Computed values

We ran DFT (PBEsol) on a neutral fluorine vacancy defect in gadolinium fluorosulfide (GdSF) (P4/nmm, tetragonal) (calculated in a cell of 24 atoms) (remark: doubtful) and found that its net spin moment of the cell is 55.22 μB and its largest spin moment on one atom is 6.846 μB.
We ran r2SCAN meta-GGA on an iron-for-gallium substitution in In3Ga2As3Sb2 (F222, orthorhombic) (sublattice concentration 1/6) and found that its net spin moment of the cell is 4.993 μB and its largest spin moment on one atom is 3.565 μB.
When a neutral Hf-on-Ru antisite in HfCrRuAl (F-43m) (32-atom cell) is calculated with DFT (PBEsol) (remark: doubtful), the net spin moment of the cell is 20 μB and the largest spin moment on one atom is 2.691 μB.
We ran TASK on a silicon-for-arsenic substitution in RaCd2As2 (P-3m1, trigonal) (16.7% Si doping) (remark: doubtful) and found that its net spin moment of the cell is 0.336 μB and its largest spin moment on one atom is 0.053 μB.
We ran r²SCAN+rVV10 on a zinc substitutional (site 1 of 3) in open-framework silicon (Si24) (Cmcm, orthorhombic) (sublattice concentration 1/60) (remark: doubtful: the moment doesn't fit the electron count, so bands are partly filled on this k-mesh) and found that its net spin moment of the cell is 1 μB and its largest spin moment on one atom is 0.232 μB.
When a neutral Cs vacancy in Cs2BaI4 (C2/m) (28-atom cell) is calculated with TASK (remark: doubtful: the moment doesn't fit the electron count, so bands are partly filled on this k-mesh), the net spin moment of the cell is 0.503 μB and the largest spin moment on one atom is 0.099 μB.
When a magnesium-for-copper substitution in SrCuTaS4 (P2_1/m, monoclinic) (sublattice concentration 1/4) is calculated with r²SCAN+D3(BJ)-ATM (remark: doubtful: it relaxed to a cell whose proportions differ from the given one's by over 8%), the net spin moment of the cell is 1 μB and the largest spin moment on one atom is 0.338 μB.
When Se substituting for N (site 1 of 4) in Sr2TaN3 (C2/c) (1 in 12) is calculated with DFT (PBEsol), the net spin moment of the cell is 0.938 μB and the largest spin moment on one atom is 0.169 μB.
When a molybdenum-for-magnesium substitution (site 2 of 2) in clinoenstatite-type magnesium metagermanate (12.5% Mo doping) is calculated with DFT (PBEsol) (remark: doubtful: the moment doesn't fit the electron count, so bands are partly filled on this k-mesh), the net spin moment of the cell is 2.963 μB and the largest spin moment on one atom is 1.824 μB.
We ran r2SCAN meta-GGA on a neutral nitrogen vacancy defect (site 3 of 8) in InGa6AlN8 (P3m1, trigonal) (calculated in a cell of 48 atoms) (remark: doubtful: the moment doesn't fit the electron count, so bands are partly filled on this k-mesh) and found that its net spin moment of the cell is 0.510 μB and its largest spin moment on one atom is 0.025 μB.
We ran TM on a cobalt-for-vanadium substitution in tetragonal zircon bismuth vanadate (sublattice concentration 1/6) (remark: doubtful: the moment doesn't fit the electron count, so bands are partly filled on this k-mesh) and found that its net spin moment of the cell is 3.333 μB and its largest spin moment on one atom is 2.096 μB.
We ran DFT (PBEsol) on a neutral F vacancy in KMnF2Cl2 (C2/m) (24-atom cell) (remark: not the ground state) and found that its net spin moment of the cell is 17 μB and its largest spin moment on one atom is 3.965 μB.
When a hydrogen-for-oxygen substitution (site 3 of 4) in monocalcium aluminate (CaAl2O4) (P2_1/m, monoclinic) (12.5% H doping) is calculated with HLE17, the net spin moment of the cell is 1 μB and the largest spin moment on one atom is 0.187 μB.
We ran DFT (PBEsol) on a neutral S-on-Ag antisite in YAgS2 (P3m1) (36-atom cell) (remark: doubtful: the moment doesn't fit the electron count, so bands are partly filled on this k-mesh) and found that its net spin moment of the cell is 0.616 μB and its largest spin moment on one atom is 0.071 μB.
When a magnesium-for-manganese substitution in manganese aluminum (MnAl) (Pm-3m, cubic) (sublattice concentration 1/16) is calculated with r2SCAN meta-GGA (remark: doubtful), the net spin moment of the cell is 48.22 μB.
When As substituting for Se (site 1 of 2) in Ag2Ga2Se3Po (C2) (1 in 12) is calculated with DFT-LDA (remark: doubtful), the net spin moment of the cell is 0.196 μB and the largest spin moment on one atom is 0.070 μB.
When a neutral bromine vacancy defect (site 1 of 2) in FrNbOBr4 (C2, monoclinic) (calculated in a cell of 35 atoms) is calculated with DFT (PBEsol), the net spin moment of the cell is 1 μB.
We ran optB86b-vdW on a tellurium-for-aluminum substitution in zinc-blende aluminum phosphide (6.25% Te doping) (remark: doubtful) and found that its net spin moment of the cell is 0.007 μB and its largest spin moment on one atom is 0.000 μB.
When Ta substituting for Cm in CmO2 (Fm-3m) (1 in 8) is calculated with LDA+U, the net spin moment of the cell is 43 μB and the largest spin moment on one atom is 6.221 μB.
When a chromium-for-niobium substitution in calcium pyroniobate (Ca2Nb2O7) (Fd-3m, cubic) (sublattice concentration 1/8) is calculated with PBE0, the net spin moment of the cell is 1 μB.
When Ba substituting for Ti in tetragonal SrTiO3 (I4/mcm) (1 in 8) is calculated with MS1, the net spin moment of the cell is 2 μB and the largest spin moment on one atom is 0.284 μB.
When a neutral cesium vacancy defect in cubic CsVF3 (calculated in a cell of 40 atoms) is calculated with r2SCAN meta-GGA (remark: doubtful), the net spin moment of the cell is 0.000 μB and the largest spin moment on one atom is 2.369 μB.
When a platinum-for-zinc substitution in wurtzite-derived zinc silicon nitride (sublattice concentration 1/8) is calculated with TASK, the net spin moment of the cell is 1.998 μB and the largest spin moment on one atom is 1.153 μB.
We ran DD-r²SCANH on a calcium-for-zirconium substitution (8-fold site) in Zr3GeO8 (I-42m, tetragonal) (sublattice concentration 1/6) and found that its net spin moment of the cell is 2 μB and its largest spin moment on one atom is 0.378 μB.
When a vanadium-for-cobalt substitution in Li2Co3NbO8 (P6_3mc, hexagonal) (sublattice concentration 1/6) is calculated with DFT (PBEsol), the net spin moment of the cell is 1.999 μB and the largest spin moment on one atom is 1.035 μB.
We ran DFT (PBEsol) on a cerium-for-yttrium substitution in scheelite-type yttrium orthovanadate (I4_1/a, tetragonal) (12.5% Ce doping) and found that its net spin moment of the cell is 0.999 μB and its largest spin moment on one atom is 0.677 μB.
We ran r²SCAN+D3(BJ) on Pt substituting for Li (10-fold site) in Li4OBr2 (I4/mmm) (1 in 36) and found that its net spin moment of the cell is 1 μB and its largest spin moment on one atom is 0.517 μB.
We ran r²SCAN+rVV10 on a neutral nickel vacancy defect in double perovskite Sc2MnNiO6 (calculated in a cell of 40 atoms) (remark: not the ground state) and found that its net spin moment of the cell is 16 μB and its largest spin moment on one atom is 2.726 μB.
When Cs substituting for Ba (6-fold site) in Ba2TiO4 (P21/c) (1 in 8) is calculated with PBEsol+SOC, the net spin moment of the cell is 1 μB, the largest spin moment on one atom is 0.377 μB and the largest orbital moment on one atom, in size is 0.001 μB.
When Se substituting for Cl (site 2 of 2) in SrTl2SnCl6 (R3) (1 in 18) is calculated with r2SCAN meta-GGA, the net spin moment of the cell is 1 μB and the largest spin moment on one atom is 0.279 μB.
When Mo substituting for Ta in Y2TaNbO8 (Cm) (1 in 4) is calculated with vdW-DF-C09, the net spin moment of the cell is 1 μB and the largest spin moment on one atom is 0.679 μB.
When a neutral F vacancy in PbB2O3F2 (P31m) (24-atom cell) is calculated with vdW-DF-C09, the net spin moment of the cell is 1 μB and the largest spin moment on one atom is 0.153 μB.